DFT results

When tetragonal LaSCl (space group P4/nmm) is calculated with PET-OMat-S (machine-learned potential), the formation energy is -2.32 eV atom⁻¹.